| compound | space group | case | theory | remark | result |
|---|---|---|---|---|---|
| amorphous In-Ga-Zn oxide (In:Ga:Zn = 2:1:2) | - | O atom (bonded to 3 In and 1 Ga; 3.19 Å from the defect) at an O vacancy (charge +2; the missing O was bonded to 3 In and 1 Zn; nearest metals In at 2.1 Å, Zn at 2.1 Å, In at 2.3 Å, In at 2.7 Å and In at 3.3 Å) | r2SCAN | not checked against measurements; a learned potential made the glass; without the cell's charged background, about 0.2 eV higher per unit of positive charge; with the core hole its sign may differ | initial-state O 1s binding-energy shift (relative to its element's mean in the defect-free film) 0.52 eV; initial-state O 1s binding-energy shift (relative to the same atom without the defect) 0.21 eV |
| nickel silicide NiSi | Pnma | antisite Ni on the Si sublattice (Ni_Si) | PBEsol + defect scattering theory | not checked against measurements | residual resistivity in the dilute limit (averaged over directions) 9.96 μΩ cm per at.% |
| gas-phase dissociation GaMe2(NEtMe) → GaMe(NEtMe) + CH3 | - | - | B2GP-PLYP-D3(BJ)//ωB97X-D3(BJ) | not checked against measurements | bond dissociation energy at 0 K 3.23 eV |
| reaction Mo(CH3NCH2)(N(CH3)2)3* → Mo(N(CH3)2)3* + CH3NCH2* on Si-terminated tetragonal MoSi2(112) | - | - | r2SCAN+rVV10//rev-vdW-DF2 | this method puts whole depositions too far uphill | reaction energy (each species adsorbed separately) -2.02 eV |
| c-In2O3 | - | Ge–N complex (Ge_In–N_O), charge +1, spin 1/2, on the In site with 6 O at a mean 2.18 Å, about C1 symmetry, nucleus: Ge with 5 O at 1.93 to 1.99 Å and 1 N at 1.96 Å, part of the defect, 1.96 Å from the atom with the most spin | DD-PBE0 on HSE06 geometries | this charge is never the stable one | quadrupole coupling eQVzz/h of ⁷³Ge 31.3 MHz; net spin on the atom (in its Voronoi cell) -0.009 electrons |
| perovskite SrTiO3 with 1 Sr for Ti and 1 O vacancy in 8 formula units | - | lowest arrangement found, stress-free, space group P1 | PBEsol | not checked against measurements | lowest zone-center optical phonon (39-atom cell, no LO-TO splitting) 67 cm-1; highest zone-center optical phonon (39-atom cell, no LO-TO splitting) 837 cm-1 |
| clean copper (100) surface | - | ordered monolayer of the phosphonic acid C6H7O3P (R-PO(OH)2 → RPO3H* + ½ H2, R = phenyl), molecules packed at 5.26 per nm², 2 to a cell | optB88-vdW on rev-vdW-DF2 geometries | not checked against measurements; noisy by about 0.05 eV | work function of the uncoated surface 4.83 eV |
| elementary step CHCHCHCCH* → CHCHCCH* + CH* on θ-CuAl2(001) with Al termination | - | - | RPBE//rev-vdW-DF2 | not checked against measurements | reaction energy (each species adsorbed separately) 0.08 eV |
| reaction HfCl4(NH3)(g) + e⁻ → HfCl4⁻(g) + NH3(g) | - | - | r2SCAN-D4//ωB97X-D3(BJ) | not checked against measurements | thermochemical threshold energy at 0 K -0.18 eV |
| methylated amorphous SiO2 as a model for SiOCH, with 2.8 Si–CH3 nm⁻² and 1.4 OH nm⁻² | - | MoOF4 adsorbed, cell footprint 1.45 nm² | transition-state theory on HSE06-D3(BJ)//r2SCAN+rVV10 | not checked against measurements; one patch of a glass that a learned potential made; the slab may have a lower form | Arrhenius activation energy of molecular desorption (250 °C) 0.76 eV; log10 of the rate constant of molecular desorption in s⁻¹ (150 °C) 8.0; log10 of the rate constant of molecular desorption in s⁻¹ (250 °C) 9.8; log10 of the rate constant of molecular desorption in s⁻¹ (350 °C) 10.9; log10 of the rate constant of molecular desorption in s⁻¹ (450 °C) 11.7 |
| gas-phase dissociation MeNHNH2⁺ → CH3NHNH + H⁺ | - | parent molecule: methylhydrazine | ωB97M-V//ωB97X-D3(BJ) | not checked against measurements | dissociation energy at 0 K 9.36 eV |
| OC(O)CHC(O)O adsorbed on Pt(111) | - | - | optB88-vdW//rev-vdW-DF2 | the same calculation in rev-vdW-DF2 missed its lab check | formation energy (against H2O(g), CH4(g) and H2(g)) 5.89 eV |
| otherwise hydrogen-terminated Si(110) surface | - | reaction Br* + H* → HBr(g) (recombinative desorption) at two top atoms that surface each other across a trough (Si-Br and Si-H), cell cross-section 1.25 nm² parallel to the surface | r2SCAN+rVV10 | - | zero-point correction to the reaction energy (to the separated products) -0.09 eV |
| gas-phase reaction BHBr2 → BHBr + Br | - | - | rev-vdW-DF2//PBE0-D3(BJ) | not checked against measurements | reaction enthalpy at 298 K 424.6 kJ/mol |
| process CH3C(O)OOH + Ge(OH)3(SiH3) → CH3COOH + Ge(OH)3(OSiH3) in the aqueous phase | - | undissociated species, c = 1 mol/L, pure H2O as implicit solvent only | ωB97M-V/SMD//B3LYP-D4 | checked against only a few measurements | Gibbs energy of reaction at 25 °C -448.2 kJ/mol; electronic energy of reaction -452.7 kJ/mol |
| underdense amorphous InGaZnO4 of density 5.53 g/cm³ | - | O atom (bonded to 3 In and 1 Zn at 1.96 to 2.28 Å), undefected host, quenched structure no. 2 | r2SCAN | such values missed their lab check; a learned potential made the glass | quadrupole coupling C_Q of ¹⁷O 2.66 MHz; field-gradient asymmetry η 0.46 |
| amorphous In-Ga-Zn-O (In:Ga:Zn = 4:2:3) | - | In atom (bonded to 5 O; to 6 O without the defect; 2.52 Å from the defect) at an O vacancy (charge +2; the missing O was bonded to 2 In, 1 Ga and 1 Zn; nearest metals Ga at 2.1 Å, In at 2.4 Å, In at 2.5 Å, Zn at 2.7 Å and In at 3.0 Å) | LAK on r2SCAN geometries | such values missed their lab check, which had only other elements; a learned potential made the glass | quadrupole coupling C_Q of ¹¹⁵In -131 MHz |
| a-Ga-Zn-O (cation ratio Ga:Zn = 1:2) | - | Ga atom (bonded to 5 O; 3.73 Å from the defect) at an O vacancy (charge 0; the missing O was bonded to 2 Ga and 1 Zn; nearest metals Ga at 1.5 Å, Ga at 1.6 Å, Zn at 2.0 Å, Zn at 2.7 Å and Zn at 3.6 Å) | HSE06 on r2SCAN geometries | such values missed their lab check; a learned potential made the glass; the sign means little, as η is near 1 | quadrupole coupling C_Q of ⁷¹Ga 31.8 MHz |
| α-Al2O3 | R-3c | N on O's site next to interstitial H, in its lowest form at each charge | HSEsol | not checked against measurements | transition level above valence band (+1/0) 0.94 eV; pressure coefficient of the transition level's height above the valence band (+1/0) -7 meV/GPa; pressure coefficient of the transition level's depth below the conduction band (+1/0) 57 meV/GPa |
| wurtzite AlN | P63mc | Cl in an interstitial position (Cl_i), defect charge +1, conc. 1E20 cm-3, w/o free-carrier scattering, directional avg. | PBEsol (partly with r2SCAN force constants) + T-matrix and Boltzmann transport | the same calculation in r2SCAN missed its lab check on dopants that give free carriers; the defect's scattering is probably a little low | lattice thermal conductivity at 300 K (with only the defect's force-constant change, as if it had no mass) 150 W/(m K) |
| an isolated pair of neutral Ge and Xe atoms | - | lowest electronic state found, classical scattering by the repulsive part of the potential, by centre-of-mass energy | scalar-relativistic r2SCAN | not checked against measurements | momentum-transfer cross section (at 100 eV) 5.07 Å²; momentum-transfer cross section (at 300 eV) 3.09 Å²; momentum-transfer cross section (at 1000 eV) 1.71 Å²; momentum-transfer cross section (at 3000 eV) 0.891 Å² |
| β-Si3N4 | P63/m | interstitial Ti, charge 0, spin 1, about Ci symmetry, nucleus: Si with 4 N at 1.72 to 1.75 Å, 2.8 Å from the atom with the most spin, mean of 2 alike | HSE06 | this charge is never the stable one; the isotropic part lacks core polarization | principal ²⁹Si hyperfine value (smallest in size) 0.23 MHz; principal ²⁹Si hyperfine value (middle in size) 0.86 MHz; principal ²⁹Si hyperfine value (largest in size) -2.98 MHz |
| indium nitride InN | P63mc | 1/3[-12-10](10-10) slip, slip plane between atomic planes 2.05 Å apart, n = 10×10²⁰ cm⁻³ | PBEsol on r2SCAN geometries | not checked against measurements | unstable stacking fault energy (relaxed only along the normal) 1389 mJ/m² |
| bare W(110) | - | F atom (bonded to C, and to W of the surface) of intact adsorbed hexafluoroacetylacetone (enol), coverage 0.88 per nm² | r2SCAN ΔSCF on r2SCAN+rVV10 geometries | its lab check passed, but had no case like this | core-level F 1s binding energy (from the Fermi level, calibrated to one measured line) 687.32 eV |